DFT results

1. Si0.5Ge0.5(100)-(2×1) with one H per dimer atom plus 13.1 additional O per nm², recoil ejection of SiO2(OH)2 from the surface, kick along the outward normal to the group SiO2(OH)2 as a whole with ligands that it shared with its neighbours, which has 1 O-Ge and 1 O-Si bonds to the surface and whose Si lies 1.80 Å below the highest atom, 1.22 nm² cell at 0 K, one trajectory after a recoil of 12.43 eV, the departing fragment being the kicked atoms with any ligands that hung on them, less any that have broken away: r2SCAN molecular dynamics (remark: may be off, as the trajectory didn't conserve energy well) vertical rise of the escaping fragment at 11.8 fs 0.57 Å, vertical rise of the escaping fragment at 23.8 fs 1.04 Å, vertical rise of the escaping fragment at 40.3 fs 1.51 Å, vertical rise of the escaping fragment at 65.54 fs 2.00 Å, vertical rise of the escaping fragment at 112.96 fs 2.50 Å, vertical rise of the escaping fragment at 164.82 fs 3.34 Å
2. fluorinated anatase TiO2(101), with 5.2 terminal F and 5.2 bridging F per nm², recoil ejection of TiF from the surface, kick along the outward normal to the group TiF as a whole with ligands that it shared with its neighbours, which has 5 Ti-O and 1 F-Ti bonds to the surface and whose Ti lies 2.80 Å below the highest atom, 1.16 nm² cell at 0 K, one trajectory after a recoil of 24.8 eV, the departing fragment being the kicked atoms with any ligands that hung on them, less any that have broken away: r2SCAN molecular dynamics vertical rise of the escaping fragment at 6.46 fs 0.54 Å, vertical rise of the escaping fragment at 13.24 fs 1.07 Å, vertical rise of the escaping fragment at 20.48 fs 1.58 Å, vertical rise of the escaping fragment at 27.1 fs 2.00 Å, vertical rise of the escaping fragment at 35.97 fs 2.51 Å, vertical rise of the escaping fragment at 46.32 fs 3.02 Å